Computed values

| crystal | symmetry | system | method | result |
|---|---|---|---|---|
| tetragonal In₂ZrHfSc₄ | I4/mmm | - | PBEsol | density of states within about 0.4 eV of the Fermi energy 0.967 states/eV per atom; Hill shear modulus 43.27 GPa; E_Hill 109.7 GPa; maximum zone-centre phonon frequency ω_max of the modelled cell 235.9 1/cm; alloy formation enthalpy from the P4/mmm parent compounds Sc₂ZrIn and Sc₂HfIn 0.096 meV per atom; VRH Poisson's ratio 0.268 |
| orthorhombic ordered Ta₀.₅Nb₁.₅Ru₃ | Amm2 | - | PBEsol | density of states within about 0.4 eV of the Fermi energy 0.737 states/eV per atom; Hill shear modulus 70.86 GPa; E_Hill 194.2 GPa; maximum zone-centre phonon frequency ω_max of the modelled cell 250.5 1/cm; alloy formation enthalpy from the I4/mmm parent compounds Ta₂Ru₃ and Nb₂Ru₃ -0.040 meV per atom; VRH Poisson's ratio 0.370 |
| monoclinic Nb₂MoTaTi₂C₆ | C2 | -1.5% (001) biaxial strain, out-of-plane dimension fixed | HSE06 | density of states within about 0.4 eV of the Fermi energy 0.246 states/eV per atom; strain energy 11.99 meV per atom; average in-plane stress (σxx + σyy)/2 (tensile > 0) -12.63 GPa |
| WMo2O8 | P-3m1 | +3% biaxial strain in the (0001) plane | LDA | density of states within about 0.4 eV of the Fermi energy 0.316 states/eV per atom |
| tetragonal CuIrMg₄ | I422 | - | PBEsol | density of states within about 0.4 eV of the Fermi energy 0.294 states/eV per atom |
| tetragonal B₇N₅Sb₂ | I-4m2 | - | r2SCAN | density of states within about 0.4 eV of the Fermi energy 0.156 states/eV per atom |
| tetragonal Au₃HgTa₄Zr₄ | I4mm | - | HSE06 | density of states within about 0.4 eV of the Fermi energy 0.660 states/eV per atom |
| La4Ni4As2SbP | Imm2 | - | vdW-DF2 | density of states within about 0.4 eV of the Fermi energy 0.521 states/eV per atom |